{"compound": "GdKTe2", "space_group": "#166", "system": "uniaxial strain ∥ [0001]: +1.6%", "method": "DFT-r2SCAN", "net magnetic moment μ [μB per atom]": 1.75}
{"compound": "FeMn2Pt2Ni4", "space_group": "Immm", "method": "LDA (VWN)", "remark": "not the ground state", "net magnetic moment μ [μB per atom]": 1.02}